| compound | space group | case | theory | remark | result |
|---|---|---|---|---|---|
| alpha-germanium monotelluride | - | La_{Ge} | HSE06 | further charges may be stable | (+/0) donor level above the valence band 0.73 eV; (+/0) donor level below the conduction band 0.00 eV |
| 4H-SiC | P63mc | Ta on Si's site, site 2a at 0 0 0 | DD-RSH-CAM | further charges may be stable | full width at half maximum of the emission band at room temperature for hole capture at charge 0 0.42 eV |